DFT results

Task: estimate the PET-OMat-S (machine-learned potential) result for the Cr-Fe compound CrFe3 in R-3m, No. 166 (remark: not the ground state).
Answer: lowest zone-centre optic mode frequency (negative when imaginary) 100.4 1/cm